We ran r2SCAN meta-GGA on the (1 1 0) facet of rutile HfO2 (d_slab = 10.4 Å) and found that its ⟨d_NN⟩ is 2.017 angstrom, its separation of the film's two opposite outermost atomic planes is 9.430 angstrom and its minimum distance between any two atoms is 1.965 angstrom.

We ran DFT (PBEsol) on the (010) surface of brookite TiO2 in Pbca (4.6 Å film) and found that its E_vac − E_VBM is 8.10 eV. In experiments on TiO2 (phase not stated), the ionisation energy is 7.3 eV.

When the (11-20) facet of ordered Cd0.5Hg0.5S0.5Se0.5 in No. 156 (d_slab = 4.2 Å) is calculated with r2SCAN meta-GGA, the calculated E_g^dir is 2.118 eV.

We ran DFT (PBE) on Al1 As6 In5 in No. 8 (remark: doubtful: so small a gap may close between the k-points) and found that its calculated E_gap is 0.05 eV.

We ran PET-OMat-S (machine-learned potential) on Ag1 Cu2 Se4 Ta1 in No. 111 and found that its K_0 is 30 GPa.

We ran HSE03 on the (1 0 0) facet of Nb1 O4 Ti1 in No. 119 (d_slab = 7.8 Å) and found that its calculated E_gap is 0.00 eV.

We ran r2SCAN+rVV10 on Se substituting for S (site 3 of 3) in WReS3Te in P21/m (1 in 12) and found that its DOS near E_F (about ±0.4 eV) is 0.356 states/eV per atom.

When the (11-20) surface of NaInSe2 in R-3m (6.0 Å film) is calculated with HSE06@PBE, the E_vac − E_VBM is 5.28 eV.

We ran PET-MAD-S 1.6 (machine-learned potential) on the (1 1 0) facet of Ga1 Sb1 (d_slab = 6.6 Å) and found that its surface energy σ is 0.59 J m-2.

We ran DFT-LDA on TiCo in Pm-3m and found that its DOS near E_F (about ±0.2 eV) is 1.382 states/eV per atom, its average band velocity magnitude at E_F is 3.148 10⁵ m/s and its largest local magnetic moment (spin contribution) is 0.000 Bohr magnetons.

When the (0 1 0) facet of La2 Mg1 O6 Ti1 in No. 14 (d_slab = 8.4 Å) is calculated with DFT (PBEsol), the ⟨d_NN⟩ is 2.020 angstrom, the separation of the film's two opposite outermost atomic planes is 7.468 angstrom and the minimum distance between any two atoms is 1.837 angstrom.

When the (0 1 0) facet of ordered Cs0.5Rb0.5LuSe2 in No. 12 (d_slab = 10.4 Å) is calculated with DFT (PBE), the electron affinity (EA) is 2.22 eV.

We ran RPBE on a neutral lattice vacancy in Si in No. 141 (-0.8% biaxial (001) strain, 32-atom supercell, elemental reference states) (remark: doubtful: it includes the strain energy of another functional's geometry) and found that its defect formation energy is 3.10 eV. As measured, Si (Fd-3m) has a vacancy formation energy of 3.6 eV (error 0.5 eV).

When ordered Mg0.5Zn0.5GeO3 in No. 146 is calculated with DFT (PBEsol), the K_0 is 177 GPa.

We ran DFT (PBE) on the (0 1 0) facet of Co1 Ge1 Ni1 Si1 in No. 26 (d_slab = 17.8 Å) and found that its DOS near E_F (about ±0.2 eV) is 0.380 states/eV per atom.

We ran MEAM (force field) on the (0 0 1) facet of Mg in No. 225 (d_slab = 11.3 Å) and found that its surface energy σ is 0.80 J m-2. In experiments on Mg (P63/mmc), the mean surface energy is 0.79 J/m².